Computed values

| Formula | Space group | System | Theory | Remark | E_surf [J/m2] | experiment |
|---|---|---|---|---|---|---|
| HfSnO4 | Cmmm, orthorhombic | (100) face, 13.4 Å thin film | PBEsol | doubtful: it includes the strain energy of another functional's geometry | 1.0 | - |
| Zr2GaBi | Amm2 | (010) surface, 3.9 Å film | PBEsol | - | 1.5 | - |
| Li9Al4 | P-1 | (110) surface, 4.3 Å film | PET-OMAD-S (machine-learned potential) | - | 0.8 | - |
| TiGeSi | C2/c, monoclinic | (001) face, 4.4 Å thin film | PBE | - | 1.5 | - |
| Mn3Sn | P63/mmc | (0001) surface, 8.5 Å film | PBEsol | - | 1.9 | - |
| MnP-type NiSi | Pnma | (001) surface, 5.6 Å film | PBE | - | 1.9 | - |
| WN | P63mc, hexagonal | (10-10) face, 10.0 Å thin film | MACE-MPA-0 (machine-learned potential) | - | 1.8 | - |
| Ti4CdAlC2 | P-6m2, hexagonal | (11-20) face, 7.6 Å thin film | PET-OMat-S (machine-learned potential) | - | 2.1 | - |
| TiTaGe2 | Amm2, orthorhombic | (010) face, 7.5 Å thin film | PBE | doubtful: it includes the strain energy of another functional's geometry | 1.6 | - |
| SrBiO2Cl | Cmcm, orthorhombic | (100) face, 11.4 Å thin film | PBE+D3(BJ) | doubtful: it includes the strain energy of another functional's geometry | 1.1 | - |
| TiTaSi4 | Amm2, orthorhombic | (010) face, 3.5 Å thin film | PET-OMat-S (machine-learned potential) | - | 1.9 | - |
| FeTeS | Pmn21, orthorhombic | (010) face, 19.4 Å thin film | PBEsol | doubtful: it includes the strain energy of another functional's geometry | 1.7 | - |
| rock-salt RbCl | - | (001) face, 16.3 Å thin film | LDA | doubtful: it includes the strain energy of another functional's geometry | 0.2 | - |
| InGaTe5 | I-4, tetragonal | (100) face, 4.0 Å thin film | PET-OMat-S (machine-learned potential) | doubtful: the cell's symmetry or starting geometry may have kept it from a lower structure | 0.2 | - |
| GaAl4Sb5 | R3m, rhombohedral | (11-20) face, 8.7 Å thin film | PBE+D3(BJ) | doubtful: it includes the strain energy of another functional's geometry | 0.7 | - |
| Fe2PtNi9 | P-3m1, trigonal | (0001) face, 6.2 Å thin film | PET-OMat-S (machine-learned potential) | - | 2.2 | - |
| PbGeSSe | Pmn21 | (100) surface, 4.1 Å film | revTPSS | doubtful: it includes the strain energy of another functional's geometry | 0.2 | - |
| zinc-blende AlAs | F-43m, cubic | (110) face, 6.1 Å thin film | r2SCAN | doubtful: it includes the strain energy of another functional's geometry | 0.9 | - |
| TiTaSiGe | Cm, monoclinic | (010) face, 7.1 Å thin film | optB86b-vdW | doubtful: it includes the strain energy of another functional's geometry | 2.0 | - |
| GaAlP2 | R3m, rhombohedral | (11-20) face, 5.8 Å thin film | PBE | doubtful: it includes the strain energy of another functional's geometry | 0.9 | - |
| zinc-blende ZnSe | - | (110) face, 8.0 Å thin film | CHGNet 0.3.0+D3(BJ) (machine-learned potential) | - | 0.5 | surface energy = 0.6 J/m² ((110) face, fracture energy, fracture experiments) |
| Co | Fm-3m | (111) surface, 10.0 Å film | MEAM (force field) | - | 1.9 | Co (Fm-3m): mean surface energy = 1.95 J/m² (solid at melting point) |
| NaCuSe | P4/nmm | (100) surface, 10.1 Å film | PBEsol | - | 0.5 | - |
| PtNiAl3 | P3m1 | (11-20) surface, 4.1 Å film | LDA | doubtful: it includes the strain energy of another functional's geometry | 1.8 | - |
| Cd2AsCl | P3m1, trigonal | (11-20) face, 6.7 Å thin film | PBE | - | 0.1 | - |
| Li2O | Fm-3m, cubic | (111) face, 10.5 Å thin film | rigid-ion Morse (force field) | - | 0.7 | - |
| CrFeTe2 | Imm2 | (010) surface, 17.1 Å film | LDA | doubtful: it includes the strain energy of another functional's geometry | 1.1 | - |
| Sc5AlN6 | P31m, trigonal | (10-10) face, 5.4 Å thin film | PET-OMat-S (machine-learned potential) | - | 1.4 | - |
| CuO | P42/mmc, tetragonal | (101) face, 5.1 Å thin film | PW91 | doubtful: it includes the strain energy of another functional's geometry | 0.5 | - |
| SnSiO4 | P-421m, tetragonal | (100) face, 9.1 Å thin film | MACE-MPA-0 (machine-learned potential) | - | 0.8 | - |
| wurtzite InSb | P63mc, hexagonal | (11-20) face, 4.7 Å thin film | PW91 | doubtful: it includes the strain energy of another functional's geometry | 0.3 | - |
| Pt2GeSi | Pmc21, orthorhombic | (010) face, 18.3 Å thin film | PBE | - | 1.6 | - |